harmonic transition-state theory on optB88-vdW//rev-vdW-DF2 run on Ru–F bond scission in RuF* to give Ru* and F* on C-modified Ru(0001) (3.9 C adatoms per nm²), 1.02 nm² of surface per periodic cell (remark: the same calculation in rev-vdW-DF2 missed its lab check on clean surfaces' barriers; the search may have missed a lower arrangement of the layer) finished: base-10 logarithm of the forward reaction rate constant in s⁻¹ at 200 °C = 1.1, base-10 logarithm of the forward reaction rate constant in s⁻¹ at 300 °C = 3.1, base-10 logarithm of the forward reaction rate constant in s⁻¹ at 400 °C = 4.5, base-10 logarithm of the per-site reverse rate constant in s⁻¹ at 300 °C and unit coverages = 11.4